DFT results

MnCo<sub>8</sub> (I4/mmm, #139), Hg at infinite dilution | r²SCAN | mercury heat of solution: 1.39 eV | dissolution energy of mercury at saturation: 1.39 eV | change in supercell volume due to one Hg atom: 6.1 Å^3
spinel Y<sub>2</sub>CdS<sub>4</sub> | r²SCAN | bulk modulus B<sub>0</sub>: 68 GPa
Zr5Te6 (P-3m1) | r2SCAN+rVV10 | ρ<sub>calc</sub>: 7.14 g/cm³ | energy relative to the most stable decomposition products: 21 meV/atom | cohesive energy: 5.14 eV per atom | electronic DOS g(E<sub>F</sub>): 0.48 per eV per atom
TiSn<sub>2</sub>O<sub>6</sub> (P4<sub>2</sub>/mnm, #136) | HSE | computed electronic band gap: 3.5 eV
Cu<sub>2</sub>CdSiTeSe<sub>3</sub> (Cm, #8) | HSE | computed smallest valence-to-conduction band separation at the same k-point: 1.42 eV | computed band-gap energy (incl. SOC): 1.29 eV
YAg<sub>3</sub>Te<sub>3</sub> (R-3, #148) | a search for surface states (r2SCAN+rVV10) (remark: may differ on a face or cut of like energy; a learned potential puts a cut that couldn't be used 0.06 J/m² lower) | computed extent of unoccupied surface states into the band gap: 0.00 eV | computed extent of occupied surface states into the band gap: 0.00 eV | computed portion of the bandgap spanned by surface states: 0.00 eV
SrScF<sub>5</sub> (1 3 1) surface (C2/c, #15) | r²SCAN | specific surface energy: 0.6 J m-2
RbY(SeO<sub>4</sub>)<sub>2</sub> (I-4, #82) | r2SCAN, of the electrons alone, at long wavelengths | real part of the refractive index: 1.796 | double refraction: 0.027
ordered Mg<sub>0.2</sub>Hg<sub>0.4</sub>Cd<sub>0.4</sub>Te (1 0 0) surface (I-4m2, #119) | band alignment in G0W0 (on r2SCAN's bands) | ionization energy (G0W0): 6.06 eV | depth of the G0W0 quasiparticle conduction band edge below the vacuum level: 4.89 eV
ordered Mg<sub>0.5</sub>Zn<sub>0.5</sub>S (I-42d, #122) | HSE | computed smallest valence-to-conduction band separation at the same k-point: 3.94 eV
Ag<sub>2</sub>HgSiTeSe<sub>3</sub> (Cm, #8) | r2SCAN+rVV10 | ρ<sub>calc</sub>: 6.36 g/cm³ | energy relative to the most stable decomposition products: 51 meV/atom | cohesive energy: 3.05 eV per atom
TiGaSi (0 1 0) surface (Cmcm, #63) | PET-MAD, on structures that it relaxed and DFT didn't (remark: on the Ti side of (010), with the saddle 0.44 eV below the gas) | CO dissociation barrier starting from the gas-phase molecule, with energies and relaxed structures from a machine-learned interatomic potential: 0.00 eV